Computed values

Within DD-PBE0 on HSE06 geometries, the Nb(Zr)–Sc(Zr) center in monoclinic zirconium(IV) oxide (space group P2_1/c) (charge +1, spin 1/2, about C1 symmetry, nucleus: Zr with 7 O at 2.04 to 2.27 Å, 2.18 Å from the atom with the most spin) (remark: a lower, rearranged state exists; the sign means little, as η is near 1) is found to have a quadrupolar coupling constant of ⁹¹Zr of 11.4 MHz.
The Mg(Hf)–W(Hf) center in ordered Hf0.5Zr0.5O2 (space group Pc) (polar orthorhombic phase, Hf and Zr in alternate (001) planes, charge -1, spin 1/2, about C1 symmetry, nucleus: Zr with 7 O at 2.02 to 2.26 Å, 3.44 Å from the atom with the most spin) was studied in PBEsol on HSE06 geometries (remark: not checked against measurements; the sign means little, as η is near 1), where its quadrupolar coupling constant of ⁹¹Zr equals -22.1 MHz.